Computed values

the aqueous equilibrium [GeF(OH)3(H2O)] + HF ⇌ [GeF2(OH)2(H2O)2] by ωB97M-V/C-PCM//B3LYP-D4 with no outer waters (remark: not checked against measurements, and ωB97M-V/SMD's mean absolute error on binding constants is 8.1 log units) -> log K value for the reaction at 25 °C 0.0
one Ni atom on substrate-free graphene with a hexagonal six-atom vacancy whose 6 undercoordinated edge atoms are exchanged for O by r2SCAN+rVV10 (remark: this method missed its lab check; the saddle is unconfirmed) -> energy at the penetration transition state, referenced to the free atom -0.29 eV, relative energy of the pass-through transition state (zero: Ni atom in its bulk) 4.56 eV, transition-state energy for passing through the sheet, relative to an adatom on the pristine sheet 0.91 eV
Si(100)-(2×1), with one H on each dimer atom, C atom (in C5H6F3O2; bonded to 2 C and O) of reacted trifluoroacetylacetone (enol) (turned into C5H6F3O2 (with H from the slab, on Si)), coverage 0.85 per nm² by PBEsol ΔSCF on r2SCAN+rVV10 geometries (remark: its lab check passed, but had no case like this; other products may be lower) -> C 1s binding energy (referenced to the vacuum level of the adsorbate-free surface, calibrated to one measured line) 291.12 eV
InGaZnO₄ (P2/m), Si–N defect pair (Si(Ga)–N(O)), Ga and Zn ordered in rows, charge +1, spin 1/2, on the O site with 2 Ga and 2 Zn at a mean 2.03 Å, about C1 symmetry, nucleus: Si with 3 O at 1.64 to 1.69 Å and 1 N at 1.76 Å, part of the defect, 1.76 Å from the atom with the most spin by HSE06 hybrid DFT -> Voronoi atomic spin population ρ -0.004 electrons, s contribution to the site's PAW-sphere spin magnetisation -0.004 electrons, p contribution to the site's PAW-sphere spin magnetisation -0.008 electrons, d-projected spin magnetization within the atom's PAW sphere 0.003 electrons
adsorbed Au atom (Au_ad) on free-standing monolayer 1T-ZrSe₂ by r2SCAN+rVV10 (remark: not checked against measurements) -> binding energy of the free neutral atom to the sheet (positive if bound) 2.02 eV
the reaction Ru(acac)* → Ru* + acac* on Al-terminated RuAl(100), acac: acetylacetonate by r2SCAN+rVV10//rev-vdW-DF2 (remark: the same calculation in rev-vdW-DF2 missed its lab check; no saddle, and the path may rise further; the top lies below the separated reactants or products) -> barrier along the proposed path, relative to the adsorbed reactant 0.28 eV
non-crystalline In-Ga oxide of metal composition In:Ga = 1:1, In atom (bonded to 6 O; 3.73 Å from the defect) at an O vacancy holding two H (charge 0; as two H on metals; the missing O was bonded to 2 In and 1 Ga; nearest metals Ga at 1.9 Å, In at 2.1 Å, In at 2.2 Å, Ga at 3.6 Å and In at 3.7 Å) by r2SCAN meta-GGA (remark: such values missed their lab check, which had only other elements; a learned potential made the glass) -> QCC C_Q for In-115 -162 MHz, electric-field-gradient (EFG) asymmetry η 0.55
gas-phase ion-pair formation e⁻ + MoO(acac) → Mo(acac)⁺ + O⁻ + e⁻, acac: acetylacetonato by ωB97M-V//ωB97X-D3(BJ) (remark: not checked against measurements; a ground state's spin is unsure) -> thermodynamic threshold (T = 0 K) 10.97 eV
nickeline (NiAs) (P6₃/mmc) by DFT (PBEsol) (remark: not checked against measurements; the lattice has imaginary phonons at 295 K in one or more functionals) -> ρ₀λ product along a (constant mean free path approximation) 8.21 ×10⁻¹⁶ Ω m², ρ₀λ product along c (constant mean free path approximation) 7.61 ×10⁻¹⁶ Ω m², orientation-averaged ρ₀λ figure of merit in the constant-mean-free-path approximation 8.00 ×10⁻¹⁶ Ω m²
gaseous TiCpF, name: (cyclopentadienyl)fluorotitanium by ωB97X-D3(BJ) -> Ti Hirshfeld charge 0.44 e, cyclopentadienyl Hirshfeld charge q(Cp) -0.11 e, F Hirshfeld charge -0.33 e, Ti Hirshfeld spin population 1.80, Hirshfeld spin population ρs(Cp) 0.18, F Hirshfeld spin population 0.02
Ta–Ir pair (neutral atoms, isolated), lowest electronic state identified by scalar-relativistic r2SCAN -> energy of the highest occupied orbital at an internuclear distance of 1.6 Å -3.98 eV, energy of the highest occupied orbital at an internuclear distance of 1.8 Å -3.70 eV, energy of the highest occupied orbital at an internuclear distance of 2 Å -4.05 eV
CCHCCHCHCC(ads) on O-precovered Ru(0001) with an O areal density of 7.9 × 10^14 cm⁻², lateral cell area: 1.02 nm² by rev-vdW-DF2 (remark: this method missed its lab check on clean surfaces) -> formation energy relative to CH₄(g) and H₂(g) 9.48 eV, adsorption energy relative to that on the clean surface (positive = destabilized) 2.42 eV
NaCl-type SnSb, r2SCAN-relaxed structure by r2SCAN + Boltzmann transport with a constant mean free path (remark: not checked against measurements; without dispersion, so weakly bound layers or chains may lie too far apart) -> orbital MR (B ⊥ I, Bλ = 100 T nm, three-axis average) 0.92 %, orbital MR (B ⊥ I, Bλ = 1000 T nm, three-axis average) 18 %, longitudinal orbital MR (three-axis average, field × mean free path = 100 T nm) 0.14 %, longitudinal orbital MR (three-axis average, field × mean free path = 1000 T nm) 4.8 %
bulk NiCl2 (R-3m), etch reaction NiCl2(s) + 2 PEt3(g) → NiCl2(PEt3)2(g) by RPBE//r2SCAN+rVV10 (remark: only r2SCAN+rVV10 has a lab check's verdict; another spin state is close in energy) -> energy change of the overall reaction per etched atom -1.42 eV
O interstitial near the amorphous HfO₂/amorphous SiO₂ interface, host a-HfO₂, depth from interface 2: 0.3 Å, bonded neighbors: 2 O at q = +2, 1 Hf and 1 Si at q = -2 by HSE06 hybrid DFT (remark: one site in one model) -> spin-only total magnetic moment of the supercell, charge state +2 0.00 Bohr magnetons, minimum bond length at the O atom (O–O bond), charge state +2 1.394 Å, IAO charge of the O atom, charge state +2 0.00 e
amorphous HfO₂ with a surface OH density of 6.7 nm⁻², surface Hf atom (bonded to 6 O, and to O of the adsorbate; 3.2 Å below the adsorbate-free surface's top heavy atom) beside intact adsorbed HCOOH, adsorbate coverage of 0.84 per nm² by r2SCAN+rVV10 (remark: one small patch, and a learned potential made the glass; at best metastable, as a reacted form is lower) -> smallest bond length d(Hf–O) 2.01 Å, maximum bond distance r_max(Hf–O) 2.25 Å, Hf–O(ads) bond length 2.35 Å